Calculated properties

Within r2SCAN+rVV10//rev-vdW-DF2, the bond scission of adsorbed CH3CH2CH3 that gives CH3CH2CH2* and H* on ruthenium (0001) (remark: the same calculation in rev-vdW-DF2 missed its lab check) is found to have an activation barrier from the adsorbed reactant of 0.62 eV and an energy of the transition state relative to the gas-phase reactant of 0.09 eV.

Within RPBE//rev-vdW-DF2, the elementary step CHNH* → HCN* + H* on Si-terminated MoSi2(10-11) (hexagonal phase) is found to have an activation barrier from the adsorbed reactant of 1.21 eV.

CHCHCHCHCH* → CHCHCCHCH* + H* on the Si-terminated NiSi2(111) surface was studied in r2SCAN+rVV10//rev-vdW-DF2 (remark: the same calculation in rev-vdW-DF2 missed its lab check), where its activation barrier from the adsorbed reactant equals 1.12 eV.

H abstraction from adsorbed SiHOC(CH3)(CHC(CH3)(O)), giving SiOC(CH3)(CHC(CH3)(O))* + H*, on Rh(211) was studied in rev-vdW-DF2 (remark: this method missed its lab check; a bond is so stretched that an adsorbate may be little more than its pieces), where its activation barrier from the adsorbed reactant equals 0.00 eV.

Within optB88-vdW//rev-vdW-DF2, *Al(CH3)ClF → *Al(CH3)F + *Cl on the Al/Ir-terminated IrAl(110) facet (remark: the same calculation in rev-vdW-DF2 missed its lab check) is found to have an activation barrier from the adsorbed reactant of 0.36 eV and an energy of the transition state relative to the gas-phase reactant of -1.73 eV.

Within r2SCAN+rVV10//rev-vdW-DF2, the reaction SiClI2* → SiI2* + Cl* on Si-terminated NbSi2(10-12) (remark: the same calculation in rev-vdW-DF2 missed its lab check) is found to have an activation barrier from the adsorbed reactant of 0.38 eV.

Within r2SCAN+rVV10//rev-vdW-DF2, the reaction Al(CH3CH(CH2)CH3)3I* → Al(CH3CH(CH2)CH3)3* + I* on Al-terminated γ-TiAl(110) (remark: the same calculation in rev-vdW-DF2 missed its lab check; the slab's lower magnetic state isn't used) is found to have an activation barrier from the adsorbed reactant of 0.33 eV.

cleavage of CCHCHC* into CHCHC* and adsorbed carbon on θ-CuAl2(001) terminated by Al was studied in RPBE//rev-vdW-DF2, where its activation barrier from the adsorbed reactant equals 1.18 eV.

the elementary step *PO → *O + *P on the Si-terminated (110) surface of Mo3Si was studied in r2SCAN+rVV10//rev-vdW-DF2 (remark: the same calculation in rev-vdW-DF2 missed its lab check; the saddle has no imaginary mode on a rigid slab), where its activation barrier from the adsorbed reactant equals 0.17 eV.

the reaction SiBr2CH3* → SiBrCH3* + Br* on W(110) was studied in RPBE//rev-vdW-DF2 (remark: further bonds break past the saddle; the top lies below the separated reactants or products), where its activation barrier from the adsorbed reactant equals 1.93 eV.

*Ti(NH2)I3 → *Ti(NH)I3 + *H on the N/Ti-terminated TiN(100) facet was studied in optB88-vdW//rev-vdW-DF2 (remark: the same calculation in rev-vdW-DF2 missed its lab check), where its activation barrier from the adsorbed reactant equals 1.34 eV.

decomposition of adsorbed Zn(C2H5)2 to adsorbed Zn(C2H5) and adsorbed C2H5 on Ir(111) with 15.5 preadsorbed Zn atoms per nm² (1.03 nm² cell) was studied in r2SCAN+rVV10//rev-vdW-DF2 (remark: the same calculation in rev-vdW-DF2 missed its lab check on clean surfaces' barriers), where its activation barrier from the adsorbed reactant equals 0.05 eV, its energy of the transition state relative to the gas-phase reactant equals -0.67 eV and its energy of the transition state less that on the clean surface, both relative to the gas equals 1.74 eV.

Within optB88-vdW//rev-vdW-DF2, Cl loss from SiH2Cl* to give SiH2* and Cl* on Si-terminated C49-TiSi2(021) (a axis shortest, b axis longest) (remark: the same calculation in rev-vdW-DF2 missed its lab check) is found to have an activation barrier from the adsorbed reactant of 0.64 eV.

the Co(0001)-mediated dissociation BH2N(C(CH3)(NCH(CH3)2))(CH(CH3)2)_ad → BHN(C(CH3)(NCH(CH3)2))(CH(CH3)2)_ad + H_ad was studied in optB88-vdW//rev-vdW-DF2 (remark: the same calculation in rev-vdW-DF2 missed its lab check), where its activation barrier from the adsorbed reactant equals 0.50 eV and its energy of the transition state relative to the gas-phase reactant equals -1.78 eV.

the reaction Mo(Cp)* → Mo(cyclo[CCHCHCHCH])* + H* on Mo(321) was studied in r2SCAN+rVV10//rev-vdW-DF2 (remark: the same calculation in rev-vdW-DF2 missed its lab check), where its activation barrier from the adsorbed reactant equals 0.54 eV.

Within rev-vdW-DF2, the reaction MoCl3* → MoCl2* + Cl* on Mo/N-terminated β-Mo2N(001) (remark: this method missed its lab check) is found to have an activation barrier from the adsorbed reactant of 0.00 eV.

splitting of Al(C2H5)Cl* into AlCl* + C2H5* on the mixed aluminum/scandium-terminated Al3Sc(111) surface was studied in rev-vdW-DF2 (remark: this method missed its lab check), where its activation barrier from the adsorbed reactant equals 1.09 eV.

Within optB88-vdW//rev-vdW-DF2, the dissociation of SiHCl* into SiH* and Cl* on the Si-terminated HfSi(210) surface (lattice parameters b < c < a) (remark: the same calculation in rev-vdW-DF2 missed its lab check) is found to have an activation barrier from the adsorbed reactant of 0.07 eV.

RuO(OH)* → RuO2* + H* on Ru/Si-terminated RuSi(110) with the CsCl structure was studied in optB88-vdW//rev-vdW-DF2 (remark: the same calculation in rev-vdW-DF2 missed its lab check), where its activation barrier from the adsorbed reactant equals 1.11 eV.

Within RPBE//rev-vdW-DF2, the reaction Al(CH3)F2* → Al(CH3)F* + F* on Al/Co-terminated CoAl(110) is found to have an activation barrier from the adsorbed reactant of 0.65 eV and an energy of the transition state relative to the gas-phase reactant of -0.30 eV.

*SiFI3 → *SiFI2 + *I on the Co/Si-terminated CoSi(100) facet was studied in RPBE//rev-vdW-DF2 (remark: the barrier may be too low, as DFT didn't follow the whole path), where its activation barrier from the adsorbed reactant equals 0.06 eV and its energy of the transition state relative to the gas-phase reactant equals -1.17 eV.

Within RPBE//rev-vdW-DF2, the reaction CHCHCHCHCC* → CCHCHCHCC* + H* on Si-terminated tetragonal WSi2(112) (remark: the surface itself rearranges) is found to have an activation barrier from the adsorbed reactant of 1.39 eV.

Within RPBE//rev-vdW-DF2, the elementary step *HF → *F + *H on the Al-terminated (110) surface of Al3Ti is found to have an activation barrier from the adsorbed reactant of 0.29 eV and an energy of the transition state relative to the gas-phase reactant of 0.16 eV.

Within RPBE//rev-vdW-DF2, dissociation of adsorbed Al(CH3) into Al* and CH3* on Al/Ni-terminated NiAl(110) is found to have an activation barrier from the adsorbed reactant of 1.81 eV.